First-principles data

amorphous Ga2O3, O atom (bonded to 3 Ga; 2.50 Å from the defect) at an O vacancy holding two H (charge 0; as two H on metals; the missing O was bonded to 3 Ga; nearest metals Ga at 1.7 Å, Ga at 1.9 Å, Ga at 2.1 Å, Ga at 2.9 Å and Ga at 3.2 Å) | HSE06 on r²SCAN geometries (remark: such values missed their lab check; a learned potential made the glass) | C_Q (e²qQ/h) of ¹⁷O 5.79 MHz